{"compound": "gas-phase dissociative electron attachment e⁻ + GeEtCl2 → GeCl2⁻ + C2H5", "method": "CCSD(T)//ωB97X-D3(BJ)", "remark": "not checked against measurements", "thermochemical threshold energy at 0 K [eV]": -0.25}
{"compound": "the gas-phase dissociative ionization e⁻ + TaO(OH)2 → TaO(OH)⁺ + OH + 2 e⁻", "method": "r2SCAN-D4//ωB97X-D3(BJ)", "remark": "not checked against measurements", "thermochemical threshold energy at 0 K [eV]": 13.05}
{"compound": "the gas-phase dissociative ionization e⁻ + MgH(NMe2) → Mg(NMe2)⁺ + H + 2 e⁻", "method": "CCSD(T)//ωB97X-D3(BJ)", "remark": "not checked against measurements; a ground state's spin is unsure", "thermochemical threshold energy at 0 K [eV]": 9.96}
{"compound": "gas-phase dissociative ionization e⁻ + NbCl4(SMe) → NbCl4 + SMe⁺ + 2 e⁻", "method": "ωB97M-V//ωB97X-D3(BJ)", "remark": "not checked against measurements", "thermochemical threshold energy at 0 K [eV]": 11.08}
{"compound": "gas-phase ion-pair dissociation e⁻ + W(O)H₂ → W(O)H⁺ + H⁻ + e⁻", "method": "PBE0-D3(BJ)//ωB97X-D3(BJ)", "remark": "not checked against measurements", "thermochemical threshold energy at 0 K [eV]": 10.56}
{"compound": "gas-phase dissociative electron attachment e⁻ + GeMe3Br → GeMe2Br⁻ + CH3", "method": "ωB97M-V//ωB97X-D3(BJ)", "remark": "not checked against measurements", "thermochemical threshold energy at 0 K [eV]": 1.24}
{"compound": "gas-phase dissociative ionization e⁻ + TiMeF3 → TiF3 + CH3⁺ + 2 e⁻", "method": "CCSD(T)//ωB97X-D3(BJ)", "remark": "not checked against measurements", "thermochemical threshold energy at 0 K [eV]": 12.32}
{"compound": "gas-phase dissociative ionization e⁻ + ZnMeEt → ZnEt⁺ + CH3 + 2 e⁻", "method": "CCSD(T)//ωB97X-D3(BJ)", "remark": "not checked against measurements", "thermochemical threshold energy at 0 K [eV]": 10.12}
{"compound": "reaction HfF(NH₃)(g) + e⁻ → HfF⁺(g) + NH₃(g) + 2e⁻", "method": "ωB97M-V//ωB97X-D3(BJ)", "remark": "not checked against measurements; spin-contaminated", "thermochemical threshold energy at 0 K [eV]": 8.00}
{"compound": "gas-phase ion-pair formation e⁻ + W(O)Me → WMe⁺ + O⁻ + e⁻", "method": "CCSD(T)//ωB97X-D3(BJ)", "remark": "not checked against measurements", "thermochemical threshold energy at 0 K [eV]": 13.29}
{"compound": "F⁺ fragment ion production via e⁻ + GaF₂(NH₂) → GaF(NH₂) + F⁺ + 2e⁻ in the gas phase", "method": "PBE0-D3(BJ)//ωB97X-D3(BJ)", "remark": "not checked against measurements", "thermochemical threshold energy at 0 K [eV]": 22.67}
{"compound": "the gas-phase dissociative electron attachment e⁻ + EtC≡CEt → CH3CH2CCCH2CH2⁻ + H", "system": "parent molecule: 3-hexyne", "method": "ωB97M-V//ωB97X-D3(BJ)", "remark": "not checked against measurements", "thermochemical threshold energy at 0 K [eV]": 4.15}
{"compound": "gas-phase ion-pair dissociation e⁻ + SnF₂(NH₂)₂ → SnF(NH₂)₂⁺ + F⁻ + e⁻", "method": "CCSD(T)//ωB97X-D3(BJ)", "remark": "not checked against measurements", "thermochemical threshold energy at 0 K [eV]": 9.19}
{"compound": "gas-phase dissociative ionization e⁻ + isoprene → CH3CCH2⁺ + C2H3 + 2 e⁻", "system": "parent molecule: 2-methyl-1,3-butadiene", "method": "r2SCAN-D4//ωB97X-D3(BJ)", "thermochemical threshold energy at 0 K [eV]": 11.98}
{"compound": "gas-phase dissociative electron attachment e⁻ + TeCl(OEt) → TeCl⁻ + OEt", "method": "PBE0-D3(BJ)//ωB97X-D3(BJ)", "remark": "not checked against measurements; a structure keeps a stray imaginary mode", "thermochemical threshold energy at 0 K [eV]": -0.19}
{"compound": "Hf(OH)₂⁻ formation by electron attachment to gas-phase HfF(OH)₂ with loss of a neutral fluorine atom", "method": "r2SCAN-D4//ωB97X-D3(BJ)", "remark": "not checked against measurements", "thermochemical threshold energy at 0 K [eV]": 6.70}